Sc3GaO6 in Cmc21 by r2SCAN shifted to the HSE06 gap → zero-frequency electronic refractive index 2.00, optical dielectric constant 3.99, refractive index n (λ = 589 nm) 2.03, Δn(λ → ∞) 0.044, 589 nm birefringence 0.046, ν_d 42
Fr2Ga3 in I4/mmm, tetragonal by r2SCAN shifted to the HSE06 gap + spin-orbit coupling → zero-frequency electronic refractive index 4.30, optical dielectric constant 18.5, refractive index n (λ = 589 nm) 3.97, Δn(λ → ∞) 0.294, 589 nm birefringence 0.694, optical absorption edge at 1 μm⁻¹ (direct transitions only) 0.73 eV